* Hf2TaS5Te (P1): HISS density of electronic states g(E) within roughly 0.4 eV on either side of the Fermi level 0.266 states/eV per atom
* monoclinic Cu8Y3Mg (Cm, #8), neutral Y monovacancy (next to 12 Cu, 1 Mg and 3 Y), relative to the pure elements, supercell of 36 atoms: PBEsol ΔE_f 0.97 eV
* tetragonal HfGeO4 (I41/amd, #141), Si substituting for Ge, site fraction 1/8: GW (G₀W₀@r2SCAN) theoretical widest band gap in the vicinity of the Fermi level 6.771 eV, theoretical HOMO-LUMO energy gap ΔE_HL 6.771 eV
* orthorhombic ordered Ba0.5Sr0.5Ge (Pmc21, #26): PET-MAD-S 1.6 (machine-learned potential) (remark: without LO-TO splitting) maximum zone-center phonon frequency (no LO-TO splitting) 190 cm^-1
* monoclinic SnHg2Sr3Ge (C2/c, #15): PET-MAD-S 1.6 (machine-learned potential) bulk modulus K 36 GPa
* UHg2 (P6/mmm), (11-20) surface, 12.7 Å film: HSE06 theoretical band gap E_g 0.00 eV
* orthorhombic CrInO3 (100) surface (Pnma, #62), film thickness 8.0 Å: PBEsol (remark: not the ground state) largest on-site spin moment 2.444 μ_B
* trigonal Al6Cu2AgNi (P3m1, #156): PBEsol lowest Γ-point phonon frequency excluding acoustic modes (imaginary reported as negative) 78.09 cm^-1
* monoclinic Ni8PtCoFe2 (P2/m, #10), Zn substituting for Fe, site fraction 1/4: HSE06 density of electronic states g(E) within roughly 0.4 eV on either side of the Fermi level 0.293 states/eV per atom, DOS spin polarization near E_F -33.69 %, total spin moment m_s of the cell 27.2 μ_B, largest on-site spin moment 3.403 μ_B
* MoCo5 (P-62m), (10-10) surface, 15.1 Å film: HSEsol (remark: doubtful) workfunction 4.55 eV
* orthorhombic AlTi2HfN (110) surface (Cmcm, #63), film thickness 11.9 Å: HSE06 (remark: doubtful: it includes the strain energy of another functional's geometry) surface energy per unit area 2.48 J m⁻²
* tetragonal RuSrP (100) surface (P4/nmm, #129), film thickness 6.0 Å: r2SCAN workfunction 3.30 eV
* hexagonal Ag3Mg (P63/mmc, #194): HSE06 density of electronic states g(E) within roughly 0.2 eV on either side of the Fermi level 0.229 states/eV per atom
* monoclinic Al3Ga3N5P (Cm, #8), C substituting for N (site 1 of 5), site fraction 1/15: HSE06 theoretical widest band gap in the vicinity of the Fermi level 0.782 eV, theoretical HOMO-LUMO energy gap ΔE_HL 0.000 eV
* tetragonal Cu3AuPd2 (110) surface (P4/mmm, #123), film thickness 4.3 Å: SOGGA density of electronic states g(E) within roughly 0.2 eV on either side of the Fermi level 0.484 states/eV per atom
* Pd3Mo2, (001) thin film, ~10 Å thick ({100} of the parent cubic lattice), outermost Pd replaced by Pt: vdW-DF3-opt1 workfunction 4.92 eV
* tetragonal ZnCu2O4 (I41/amd, #141): r2SCAN (remark: not the ground state) unit-cell parameter a 5.846 Å, c lattice constant 8.267 Å
* monoclinic Ga4N3As (Pm, #6), neutral As monovacancy (site 1 of 2), cell size N_atoms = 32: r2SCAN+rVV10+SOC density of electronic states g(E) within roughly 0.4 eV on either side of the Fermi level 0.065 states/eV per atom
* ZrZn3 (P63/mmc), Nb substituting for Zr, 1 in 6: optB88-vdW (remark: doubtful: it includes the strain energy of another functional's geometry) energy of substitution 1.01 eV
* cubic GaAuBa (001) surface (P213, #198), film thickness 6.9 Å: HISS E_vac − E_VBM 2.87 eV
* tetragonal TiSiSb (100) surface (P4/nmm, #129), film thickness 5.4 Å: r2SCAN+D3(BJ)-ATM density of electronic states g(E) within roughly 0.2 eV on either side of the Fermi level 0.708 states/eV per atom
* rhombohedral SrB2PtO6 (R-3, #148), Ge substituting for B, Ge doping level: 7.14%: r2SCAN total spin moment m_s of the cell 1 μ_B, largest on-site spin moment 0.185 μ_B
* Y2IrNi (P21/m): vdW-DF (remark: doubtful: it includes the strain energy of another functional's geometry) heat of formation -0.75 eV/atom
* orthorhombic AlCr (110) surface (Imma, #74), film thickness 8.6 Å: r2SCAN (remark: doubtful) workfunction 4.35 eV
* rhombohedral Zr2PS2 (R-3m, #166), atomically thin sheet, thickness of 2 layers: HSE06+D3(BJ) density of electronic states g(E) within roughly 0.2 eV on either side of the Fermi level 0.310 states/eV per atom
* monoclinic ordered VSnS2.5Se1.5 (Pm, #6), Cl substituting for Se (site 2 of 3), site fraction 1/6: vdW-DF2 total spin moment m_s of the cell 4.396 μ_B, largest on-site spin moment 1.329 μ_B
* tetragonal Sn2Ca4N (I41/amd, #141), C substituting for N, site fraction 1/4: HSE06 energy of substitution 3.00 eV
* orthorhombic Ga6ZnMg5 (001) surface (Immm, #71), film thickness 6.3 Å: PBEsol surface energy per unit area 0.78 J m⁻²
* In2GaP2As (I-4m2), (100) surface, 6.1 Å film: LDA E_vac − E_VBM 5.16 eV
* La2RhPdGe4 (Pm), neutral Ge vacancy (site 2 of 4), 32-atom cell, from the pure elements: r2SCAN ΔE_f 1.92 eV
* cubic GaAuZr6 (Pm-3, #200), neutral He at an interstitial site, relative to the pure elements, supercell of 32 atoms: r2SCAN+D3(BJ)-ATM ΔE_f 2.42 eV
* Rb2RuI6 (Fm-3m), (111) surface, 6.4 Å film: HSE06 largest on-site spin moment 1.753 μ_B